Calculated properties

Compound & System & Functional & Remark & Adsorption energy (negative if bound) [eV] \\
\hline
MeNH2 adsorbed on α-cristobalite SiO2(101) with 2.4 OSiMe3 and 2.4 OH per nm² & adsorbed as the whole molecule, 0.61 per square nanometre & RPA+rSE@PBEsol//r2SCAN+rVV10 & not checked against measurements; distant slab atoms move, so it may depend on the cell's size; one of several forms of this termination & -0.78 \\